C36H44 [P-1] by r2SCAN+rVV10 -> bulk over shear modulus 2.05, longitudinal sound speed 4.34 km/s, transverse sound speed 2.36 km/s, mean sound speed 2.63 km/s, Debye temperature 393 K, minimum lattice thermal conductivity 1.3 W/(m K)